trigonal GeHfO₄ in P321 | r2SCAN | formation energy -2.61 eV per atom
monoclinic CdSbTe₃ in C2/m | MACE-MPA-0 (machine-learned potential) (remark: doubtful: it includes the strain energy of another functional's geometry) | formation energy -0.02 eV per atom
rhombohedral PbSc₂NbO₆ in R32 | SevenNet-l3i5 (machine-learned potential) | formation energy -2.51 eV per atom
orthorhombic WIrO₄ in Pmmm | vdW-DF-cx (remark: doubtful: it includes the strain energy of another functional's geometry) | formation energy -1.50 eV per atom